Calculated properties

We ran r²SCAN on La2Ni2Ga in P4/mbm and found that its absorptive part of the interband relative permittivity at 3 eV is 13 and its absorptive part of the interband relative permittivity at 5 eV is 7.7.